Task: estimate the r2SCAN+U+rVV10 result for TlCrO2 in R-3m, rhombohedral.
Answer: V/N 13 Å³ per atom

Task: estimate the r2SCAN+rVV10 result for ScIn2P3S12 in C2, monoclinic (nonmagnetic calculation).
Answer: V/N 24 Å³ per atom

Task: estimate the r2SCAN+rVV10 result for Hg3SbS4Cl in R3.
Answer: V/N 26 Å³ per atom

Q: What does r2SCAN+rVV10 give for PbAl3Te4 in P-3m1, trigonal?
A: The V/N is 33 Å³ per atom.